First-principles data

Compound  Symmetry  Functional  Result
HgTl4S2  P-1  PET-MAD-S 1.6+D3(BJ) (machine-learned potential)  modulus of rigidity (Hill average) 5.56 GPa; aggregate Young's modulus Y (VRH) 14.62 GPa; Hill-averaged Poisson ratio 0.314; longitudinal sound velocity v_l (polycrystalline) 1.606 km/s; transverse wave speed c_T in a polycrystalline solid 0.836 km/s; θ_D from elastic constants 87.49 K
GeSi8C  R3m  PET-MAD-S 1.6 (machine-learned potential)  modulus of rigidity (Hill average) 59.13 GPa; aggregate Young's modulus Y (VRH) 147.4 GPa; C11 169.4 GPa; C12 58.48 GPa; C13 49.12 GPa; C33 222.3 GPa